r2SCAN on r2SCAN+rVV10 geometries predicts that a free-standing (010) film of 6 cation layers cut from antipolar orthorhombic (Pbca) Hf0.5Zr0.5O2 (indexed on a 10.0 × 5.2 × 5.1 Å cell, Hf and Zr in alternate planes, at -3% biaxial strain, bare) (remark: not checked against measurements) has a γ_surf (mean of both faces, relative to the equally strained crystal) of 1.93 J/m2, an energy with respect to strain-free monoclinic bulk (P21/c) of 609.3 meV per cation, an E_bulk(parent crystal, same strain) − E_bulk(monoclinic P21/c, unstrained) of 130.3 meV per cation and an abs. face-to-face vacuum-level offset of 0.02 eV.
PBEsol on r2SCAN+rVV10 geometries gives a slab model of the monoclinic ZrO2 (111) surface (P21/c, free-standing, 5 cation layers) (HCl coverage of 3 per 49 Å² on each side) (remark: not checked against measurements) a γ_surf (mean of both faces, relative to the crystal and free HCl at 0 K) of 0.00 J/m2, a ΔE vs. bulk m-phase (P21/c) and free HCl at 0 K of -0.8 meV per cation and a total-energy change on adsorption per HCl added to the pristine slab (negative if stabilizing) of -1.321 eV.
r2SCAN on r2SCAN+rVV10 geometries predicts that a freestanding polar orthorhombic (Pmn2_1) HfO2 (110) slab with 5 cation layers (Miller indices referred to a 3.4 × 5.1 × 3.8 Å cell, 4 H2O adsorbed per 47 Å² surface cell on each side) (remark: the same calculation in r2SCAN+rVV10 missed its lab check) has a γ_surf (mean of both faces, relative to the crystal and free H2O at 0 K) of -0.39 J/m2 and a total-energy change on adsorption per H2O added to the pristine slab (negative if stabilizing) of -1.310 eV.